Simulation summary

| formula | symmetry | observed | functional | formation energy [eV atom⁻¹] |
|---|---|---|---|---|
| cementite-type Pd3P | - | - | r2SCAN | -0.51 |
| TaS2 (tantalum(IV) sulfide) | R-3m | TaS2 (phase not stated): formation enthalpy -84.6 kcal/mol (298 K) | r2SCAN+rVV10 | -1.18 |
| KNiH9C2O10 | P-1 | - | r2SCAN+U | -1.34 |
| ordered WTe1.5Se0.5 | Pm | - | r2SCAN+rVV10 | -0.22 |
| BaDyCuTe3 | Cmcm | - | r2SCAN+rVV10 | -1.48 |
| Ba3Fe2O5Br2 | I213 | - | r2SCAN+U | -2.46 |
| Sc2O2Se | P63/mmc | - | r2SCAN | -3.23 |
| ordered Ga0.25Al0.75P | P-43m | - | r2SCAN | -0.69 |
| GaMoF6 | R-3 | - | r2SCAN+U | -2.86 |
| Ba2YOsO6 | Fm-3m | - | r2SCAN | -2.78 |
| alpha-strontium monouranate | - | formation enthalpy -1989.6 kJ/mol (α, 298.15 K, solution calorimetry) | r2SCAN | -3.45 |
| LiUO2(PO4)·4H2O | P4/n | - | r2SCAN+rVV10 | -1.86 |
| BiSbF8 | P21/m | - | r2SCAN+rVV10 | -2.56 |
| Ba2Cu2CoO2S2 | I4/mmm | - | r2SCAN | -1.54 |
| SrBi2Ta2O9 (SBT) | Aea2 | - | r2SCAN | -2.60 |
| Si7C | P-43m | - | r2SCAN | 0.19 |